DFT-r2SCAN run on quartz (SiO2) (space group P3221), (Hf_Si–F_O) defect complex, spin magnetic moments of 1 and 0 μB in charge states 0 and -1, respectively, metastable in charge state 0 (remark: one charge is never the lowest (negative U); it has rearranged away from the named sites; such values missed their lab check) finished: Franck–Condon energy EFC in final charge state 0, from the ground-state geometry of initial charge state -1 = 1.82 eV, Franck–Condon energy EFC in final charge state -1, from the ground-state geometry of initial charge state 0 = 2.96 eV
DFT-HSE06 run on cubic diamond (C), point defect O_C, spin magnetic moments of 0 and 1 μB in charge states 0 and -1, respectively (remark: the spin is unsure; may be a broken-symmetry spin state; such values missed their lab check) finished: Franck–Condon energy EFC in final charge state 0, from the ground-state geometry of initial charge state -1 = 0.17 eV, mean number of phonons emitted (Huang–Rhys factor) on relaxing in charge state 0 from the charge -1 geometry = 2.5, effective phonon energy ħΩ in charge state 0, along the 0/-1 configuration coordinate = 70 meV, Franck–Condon energy EFC in final charge state -1, from the ground-state geometry of initial charge state 0 = 0.11 eV, mean number of phonons emitted (Huang–Rhys factor) on relaxing in charge state -1 from the charge 0 geometry = 1.8, effective phonon energy ħΩ in charge state -1, along the 0/-1 configuration coordinate = 61 meV
DFT-HSE06 run on 4H-SiC (space group P63mc), (V_Si–As_Si) defect complex, both defects at cubic (k) sites of the Si sublattice, net magnetic moment 2 μB when the charge is -1 and 1 μB when it is -2 (remark: the spin is unsure; such values missed their lab check) finished: Franck–Condon energy EFC in final charge state -1, from the ground-state geometry of initial charge state -2 = 0.34 eV, mean number of phonons emitted (Huang–Rhys factor) on relaxing in charge state -1 from the charge -2 geometry = 4.7, effective phonon energy ħΩ in charge state -1, along the -1/-2 configuration coordinate = 64 meV, Franck–Condon energy EFC in final charge state -2, from the ground-state geometry of initial charge state -1 = 0.34 eV, mean number of phonons emitted (Huang–Rhys factor) on relaxing in charge state -2 from the charge -1 geometry = 4.5, effective phonon energy ħΩ in charge state -2, along the -1/-2 configuration coordinate = 67 meV
DFT-r2SCAN run on zircon (ZrSiO4), point defect La_Zr, spin magnetic moments of 2 and 1 μB in charge states +1 and 0, respectively (remark: less sure for a partly filled level; one charge would lose its carrier to a band; depends on the cell's size; such values missed their lab check) finished: Franck–Condon energy EFC in final charge state +1, from the ground-state geometry of initial charge state 0 = 0.31 eV, mean number of phonons emitted (Huang–Rhys factor) on relaxing in charge state +1 from the charge 0 geometry = 3.5, effective phonon energy ħΩ in charge state +1, along the +1/0 configuration coordinate = 33 meV, Franck–Condon energy EFC in final charge state 0, from the ground-state geometry of initial charge state +1 = 0.31 eV, mean number of phonons emitted (Huang–Rhys factor) on relaxing in charge state 0 from the charge +1 geometry = 3.6, effective phonon energy ħΩ in charge state 0, along the +1/0 configuration coordinate = 37 meV
HISS run on α-Al2O3 (space group R-3c), point defect Fe_i, spin magnetic moments of 1 and 2 μB in charge states -1 and -2, respectively (remark: one charge is never the lowest (negative U); the spin is unsure; a lower electronic state was found; from an extrapolated curve; such values missed their lab check) finished: Franck–Condon energy EFC in final charge state -2, from the ground-state geometry of initial charge state -1 = 2.80 eV
DD-r²SCAN run on cubic InP (space group F-43m), point defect Tc_In, spin magnetic moments of 1 and 0 μB in charge states +1 and 0, respectively (remark: such values missed their lab check) finished: Franck–Condon energy EFC in final charge state +1, from the ground-state geometry of initial charge state 0 = 0.10 eV, mean number of phonons emitted (Huang–Rhys factor) on relaxing in charge state +1 from the charge 0 geometry = 4.5, effective phonon energy ħΩ in charge state +1, along the +1/0 configuration coordinate = 18 meV, Franck–Condon energy EFC in final charge state 0, from the ground-state geometry of initial charge state +1 = 0.10 eV, mean number of phonons emitted (Huang–Rhys factor) on relaxing in charge state 0 from the charge +1 geometry = 4.5, effective phonon energy ħΩ in charge state 0, along the +1/0 configuration coordinate = 18 meV
HISS run on α-GaN, (S_N–Mn_Ga) defect complex, spin magnetic moments of 4 and 5 μB in charge states +1 and 0, respectively, metastable in charge state +1 (remark: such values missed their lab check) finished: Franck–Condon energy EFC in final charge state +1, from the ground-state geometry of initial charge state 0 = 0.72 eV, mean number of phonons emitted (Huang–Rhys factor) on relaxing in charge state +1 from the charge 0 geometry = 14, effective phonon energy ħΩ in charge state +1, along the +1/0 configuration coordinate = 48 meV, Franck–Condon energy EFC in final charge state 0, from the ground-state geometry of initial charge state +1 = 0.83 eV, mean number of phonons emitted (Huang–Rhys factor) on relaxing in charge state 0 from the charge +1 geometry = 16, effective phonon energy ħΩ in charge state 0, along the +1/0 configuration coordinate = 48 meV
DFT-HSE06 run on beta-Si3N4, (O_N–B_Si) defect complex, N site in a shell of 3 Si, mean radius 1.74 Å, charge states -1 and -2 with net moments of 1 μB and 0 μB respectively, the -2 state being metastable (remark: one charge is never the lowest (negative U); the pair isn't bound at some charges; such values missed their lab check) finished: Franck–Condon energy EFC in final charge state -1, from the ground-state geometry of initial charge state -2 = 1.85 eV, mean number of phonons emitted (Huang–Rhys factor) on relaxing in charge state -1 from the charge -2 geometry = 34, effective phonon energy ħΩ in charge state -1, along the -1/-2 configuration coordinate = 50 meV, Franck–Condon energy EFC in final charge state -2, from the ground-state geometry of initial charge state -1 = 1.30 eV, mean number of phonons emitted (Huang–Rhys factor) on relaxing in charge state -2 from the charge -1 geometry = 21, effective phonon energy ħΩ in charge state -2, along the -1/-2 configuration coordinate = 57 meV
DFT-r2SCAN run on diamond cubic Si, (Cr_i–C_Si) defect complex, spin magnetic moments of 5 and 4 μB in charge states +1 and 0, respectively, metastable in charge state +1 (remark: the pair isn't bound at some charges; from an extrapolated curve; such values missed their lab check) finished: Franck–Condon energy EFC in final charge state +1, from the ground-state geometry of initial charge state 0 = 0.40 eV, mean number of phonons emitted (Huang–Rhys factor) on relaxing in charge state +1 from the charge 0 geometry = 17
DD-r²SCAN run on hexagonal La2O3 (space group P-3m1), point defect C_La, spin magnetic moments of 1 and 2 μB in charge states -2 and -3, respectively, metastable in charge state -3 (remark: it has rearranged away from the named sites; one charge is never the lowest (negative U); the same atoms are lower as another defect; such values missed their lab check) finished: Franck–Condon energy EFC in final charge state -2, from the ground-state geometry of initial charge state -3 = 1.15 eV
HISS run on InGaZnO4 (space group P2/m), Sn on Ga's site next to a vacancy of In, with its cations ordered, on the In site with 6 O neighbours at a mean 2.19 Å, net spin 2 μB at charge +2 and 1 μB at charge +1 (remark: the same atoms are lower as another defect; such values missed their lab check) finished: Franck–Condon energy EFC in final charge state +2, from the ground-state geometry of initial charge state +1 = 1.26 eV, mean number of phonons emitted (Huang–Rhys factor) on relaxing in charge state +2 from the charge +1 geometry = 39, effective phonon energy ħΩ in charge state +2, along the +2/+1 configuration coordinate = 28 meV, Franck–Condon energy EFC in final charge state +1, from the ground-state geometry of initial charge state +2 = 1.36 eV, mean number of phonons emitted (Huang–Rhys factor) on relaxing in charge state +1 from the charge +2 geometry = 37, effective phonon energy ħΩ in charge state +1, along the +2/+1 configuration coordinate = 33 meV
HISS run on monoclinic ZrO2 (space group P21/c), Be on Zr's site, net spin 0 μB at charge 0 and 1 μB at charge -1, in a metastable form at charge -1 (remark: it has rearranged away from the named sites; the same atoms are lower as another defect; a lower electronic state was found; one charge is never the lowest (negative U); such values missed their lab check) finished: Franck–Condon energy EFC in final charge state 0, from the ground-state geometry of initial charge state -1 = 3.84 eV
DD-r²SCAN run on rock-salt MgO, point defect O_i, spin magnetic moments of 1 and 0 μB in charge states +1 and 0, respectively (remark: such values missed their lab check) finished: Franck–Condon energy EFC in final charge state +1, from the ground-state geometry of initial charge state 0 = 1.37 eV, mean number of phonons emitted (Huang–Rhys factor) on relaxing in charge state +1 from the charge 0 geometry = 27, effective phonon energy ħΩ in charge state +1, along the +1/0 configuration coordinate = 42 meV, Franck–Condon energy EFC in final charge state 0, from the ground-state geometry of initial charge state +1 = 1.79 eV, mean number of phonons emitted (Huang–Rhys factor) on relaxing in charge state 0 from the charge +1 geometry = 24, effective phonon energy ħΩ in charge state 0, along the +1/0 configuration coordinate = 70 meV
HISS run on β-Ga2O3 (space group C2/m), Be on Ga's site next to a vacancy of O, on the Ga site with 4 O neighbours at a mean 1.84 Å and the O site with 3 Ga neighbours at a mean 1.91 Å, net spin 1 μB at charge 0 and 0 μB at charge -1, in a metastable form at charge -1 (remark: one charge is never the lowest (negative U); from an extrapolated curve; such values missed their lab check) finished: Franck–Condon energy EFC in final charge state -1, from the ground-state geometry of initial charge state 0 = 1.57 eV, mean number of phonons emitted (Huang–Rhys factor) on relaxing in charge state -1 from the charge 0 geometry = 57
DD-r²SCAN run on monoclinic HfO2 (space group P21/c), vacancy of O next to interstitial H, on the O site with 3 Hf neighbours at a mean 2.08 Å, net spin 1 μB at charge +2 and 0 μB at charge +1, in a metastable form at charge +2 (remark: one charge is never the lowest (negative U); the pair isn't bound at some charges; such values missed their lab check) finished: Franck–Condon energy EFC in final charge state +2, from the ground-state geometry of initial charge state +1 = 0.71 eV, mean number of phonons emitted (Huang–Rhys factor) on relaxing in charge state +2 from the charge +1 geometry = 20, effective phonon energy ħΩ in charge state +2, along the +2/+1 configuration coordinate = 26 meV, Franck–Condon energy EFC in final charge state +1, from the ground-state geometry of initial charge state +2 = 1.33 eV, mean number of phonons emitted (Huang–Rhys factor) on relaxing in charge state +1 from the charge +2 geometry = 40, effective phonon energy ħΩ in charge state +1, along the +2/+1 configuration coordinate = 29 meV
DFT-HSE06 run on zinc-blende CdTe (space group F-43m), point defect V_Te, spin magnetic moments of 1 and 0 μB in charge states +1 and 0, respectively (remark: one charge is never the lowest (negative U); such values missed their lab check) finished: Franck–Condon energy EFC in final charge state +1, from the ground-state geometry of initial charge state 0 = 0.64 eV, Franck–Condon energy EFC in final charge state 0, from the ground-state geometry of initial charge state +1 = 1.15 eV